{"formula": "tetragonal Co₂Fe₃Mn₃Ni₂", "sg": "P4mm", "xc": "DFT (PBEsol)", "remark": "doubtful", "volume [Å³/atom]": 10}
{"formula": "hexagonal Al₃Pt₂", "sg": "P6₃/mmc", "case": "pressure: 9 GPa", "xc": "DFT (r2SCAN)", "volume [Å³/atom]": 16}
{"formula": "MoWIr6Ge8", "sg": "R3", "xc": "DFT (PBEsol)", "volume [Å³/atom]": 15}
{"formula": "orthorhombic CdHgMgS₃", "sg": "Imm2", "xc": "DFT (r2SCAN)", "volume [Å³/atom]": 25}
{"formula": "orthorhombic Na₂Se₃Si", "sg": "Cmc2₁", "case": "(001) in-plane biaxial strain of +1%", "xc": "DFT (r2SCAN)", "volume [Å³/atom]": 28}
{"formula": "cubic Ba₃BiO", "sg": "Pm3̄m", "case": "(111) in-plane biaxial strain of +2%", "xc": "PET-OMat-S (machine-learned potential)", "volume [Å³/atom]": 34}
{"formula": "orthorhombic CoCr", "sg": "Pnma", "case": "pressure: 20 GPa", "xc": "DFT (PBEsol)", "volume [Å³/atom]": 10}
{"formula": "Pb6CdS7", "sg": "I4/mmm", "case": "+0.5% biaxial strain in the (001) plane", "xc": "PET-OMAD-S (machine-learned potential)", "volume [Å³/atom]": 25}